BiSbAs2 (Pm) by MS-PBEl => DOS within ~0.4 eV of EF 0.160 states/eV per atom
AgCuSb (P4/nmm), As atom occupying a Sb lattice site, 1 in 8 by r²SCAN => lattice parameter a 4.198 Å, c 6.314 Å, ⟨d⟩ from the doped site to its 9 NNs 2.748 Å, ΔV_atom/V_atom -1.436 %
ScMn2Ga4 (I4/mmm), (101) surface, 11.9 Å film by r²SCAN => average nearest-neighbour interatomic distance 2.594 Å, slab thickness between the outermost nuclei 10.75 Å, minimum nearest-neighbour distance 2.466 Å
CoAlCl6, Ge substituting for Co in a sheet, 1 in 4 by HISS (remark: doubtful: the run may have ended in a false, metastable or unconverged electronic or spin state) => conduction band minimum below the vacuum level 7.9 eV
HfZrTi2As2 (I4mm), (100) surface, 3.7 Å film by r²SCAN => average nearest-neighbour interatomic distance 2.669 Å, slab thickness between the outermost nuclei 2.479 Å, minimum nearest-neighbour distance 2.619 Å
BaSr2TiAl2O9 (P-3m1) by r²SCAN => mass per unit volume 5.318 g/cm^3, average nearest-neighbour interatomic distance 2.084 Å, lattice parameter a 5.471 Å, c 6.726 Å, mean separation ⟨d⟩ between strontium and its 12 closest neighbors 2.732 Å, mean separation ⟨d⟩ between barium and its 12 closest neighbors 2.753 Å
Co6Si3Ge (Cm) by MACE-MPA-0 (machine-learned potential) => bulk modulus 197 GPa
MnAl3 (Fmmm) by r²SCAN => DOS within ~0.4 eV of EF 0.282 states/eV per atom, spin polarisation near the Fermi level 32.82 %, arithmetic mean of the Voigt and Reuss shear moduli 85.53 GPa, polycrystalline Young's modulus (Hill) 207.8 GPa, maximum local spin moment 2.263 Bohr magnetons, isotropic Poisson ratio (VRH) 0.215